Computed values

We ran r2SCAN+rVV10 on orthorhombic Tl2Ag2TiSe4 (C222, No. 21) and found that its Vzz(Tl) is 8.22 ×10²¹ V/m², its asymmetry parameter η of the Tl EFG tensor is 0.61, its Vzz(Ti) is -1.33 ×10²¹ V/m², its asymmetry parameter η of the Ti EFG tensor is 0.06, its unsigned quadrupole coupling constant (QCC) of Ti is 7.92 MHz and its highest nuclear quadrupole resonance frequency of titanium is 1.70 MHz.

We ran DFT-r2SCAN on monoclinic Ag3IF2 (C2/m, No. 12) and found that its Vzz(I) is 11.2 ×10²¹ V/m², its asymmetry parameter η of the I EFG tensor is 0.31, its unsigned quadrupole coupling constant (QCC) of I is 186 MHz and its highest nuclear quadrupole resonance frequency of iodine is 54.7 MHz.

When orthorhombic Na2LaReN4 (Pmn21, No. 31) is calculated with DFT-r2SCAN, the Vzz(Na) is -1.02 ×10²¹ V/m², the asymmetry parameter η of the Na EFG tensor is 0.75, the unsigned quadrupole coupling constant (QCC) of Na is 2.57 MHz, the highest nuclear quadrupole resonance frequency of sodium is 1.40 MHz, the Vzz(La) is -6.20 ×10²¹ V/m² and the asymmetry parameter η of the La EFG tensor is 0.70.

When hexagonal Rb3Ti3P7S25 (P63, No. 173) is calculated with r2SCAN+rVV10, the Vzz(Rb) is -2.71 ×10²¹ V/m², the asymmetry parameter η of the Rb EFG tensor is 0.18, the unsigned quadrupole coupling constant (QCC) of Rb is 8.74 MHz, the highest nuclear quadrupole resonance frequency of rubidium is 4.39 MHz, the Vzz(Ti) is -1.47 ×10²¹ V/m² and the asymmetry parameter η of the Ti EFG tensor is 0.50.

When orthorhombic SrPbSiO4 (P212121, No. 19) is calculated with DFT-r2SCAN, the Vzz(Sr) is 5.81 ×10²¹ V/m², the asymmetry parameter η of the Sr EFG tensor is 0.17, the unsigned quadrupole coupling constant (QCC) of Sr is 42.9 MHz, the highest nuclear quadrupole resonance frequency of strontium is 7.13 MHz, the Vzz(Pb) is -27.8 ×10²¹ V/m² and the asymmetry parameter η of the Pb EFG tensor is 0.49.

We ran DFT-r2SCAN on tetragonal Hf4CuGe (I422, No. 97) and found that its Vzz(Hf) is 10.1 ×10²¹ V/m², its asymmetry parameter η of the Hf EFG tensor is 0.42, its unsigned quadrupole coupling constant (QCC) of Hf is 824 MHz, its highest nuclear quadrupole resonance frequency of hafnium is 173 MHz, its Vzz(Cu) is -0.31 ×10²¹ V/m² and its asymmetry parameter η of the Cu EFG tensor is 0.00.

We ran DFT-r2SCAN on orthorhombic CaZnOSe (Cmc21, No. 36) and found that its Vzz(Ca) is -3.83 ×10²¹ V/m², its asymmetry parameter η of the Ca EFG tensor is 0.53, its unsigned quadrupole coupling constant (QCC) of Ca is 3.78 MHz, its highest nuclear quadrupole resonance frequency of calcium is 0.786 MHz, its Vzz(Zn) is -6.80 ×10²¹ V/m² and its asymmetry parameter η of the Zn EFG tensor is 0.43.

When monoclinic Ca2Ni3Zn2 (C2/m, No. 12) is calculated with DFT-r2SCAN, the Vzz(Ca) is 2.97 ×10²¹ V/m², the asymmetry parameter η of the Ca EFG tensor is 0.30, the unsigned quadrupole coupling constant (QCC) of Ca is 2.93 MHz, the highest nuclear quadrupole resonance frequency of calcium is 0.622 MHz, the Vzz(Zn) is -4.93 ×10²¹ V/m² and the asymmetry parameter η of the Zn EFG tensor is 0.83.

We ran DFT-r2SCAN on orthorhombic Cu2Ag2Au7 (Imm2, No. 44) and found that its Vzz(Ag) is 2.96 ×10²¹ V/m² and its asymmetry parameter η of the Ag EFG tensor is 0.69.

When Ca(N3)2 (Fddd) is calculated with DFT-r2SCAN, the Vzz(Ca) is -1.51 ×10²¹ V/m², the asymmetry parameter η of the Ca EFG tensor is 0.43, the unsigned quadrupole coupling constant (QCC) of Ca is 1.49 MHz and the highest nuclear quadrupole resonance frequency of calcium is 0.313 MHz.

When rhombohedral Sc4Ir2Cu (R-3m, No. 166) is calculated with DFT-r2SCAN, the Vzz(Cu) is -0.11 ×10²¹ V/m², the asymmetry parameter η of the Cu EFG tensor is 0.00, the unsigned quadrupole coupling constant (QCC) of Cu is 0.595 MHz and the highest nuclear quadrupole resonance frequency of copper is 0.297 MHz.

When tetragonal LaCu4Ag8 (I4/mmm, No. 139) is calculated with DFT-r2SCAN, the Vzz(La) is -1.39 ×10²¹ V/m², the asymmetry parameter η of the La EFG tensor is 0.00, the unsigned quadrupole coupling constant (QCC) of La is 6.91 MHz, the highest nuclear quadrupole resonance frequency of lanthanum is 1.48 MHz, the Vzz(Cu) is 2.92 ×10²¹ V/m² and the asymmetry parameter η of the Cu EFG tensor is 0.79.